Simulation summary

crystal  space group  system  method  remark  result
NaNb₉C₆S₆  P3̄1m  (0001) surface plane  the study of adsorption in HSE06 (starting from r²SCAN's structures)  -  O adsorption energy (HSE06) 1.62 eV
MgNiN  P4₂/mmc  -  r2SCAN  -  bulk modulus 132 GPa
LiPd3H4  Pm-3m  -  r2SCAN  -  shear modulus μ 47 GPa; elastic modulus (E) 127 GPa
Hf₃Zr₄TaC₄N₄  P6₃/mmc  -  r2SCAN  -  atomic volume 12.1 A^3/atom
BaNd2CuO5  P4/mbm  (101) surface  r2SCAN  4f levels left out  IP 3.57 eV
LuIrIn  P6̄2m  -  r2SCAN  -  formation energy from the elements -0.78 eV per atom
NaLiBi₂O₆  P1̄  -  HSE06  -  theoretical minimum direct band gap 2.90 eV; theoretical band gap including spin-orbit coupling 2.76 eV; ρ 6.65 g/cm³; ΔE vs. competing phases 19 meV per atom
CaSn₂Te₃  P4/mmm  -  HSE06  -  theoretical minimum direct band gap 0.47 eV; theoretical band gap including spin-orbit coupling 0.21 eV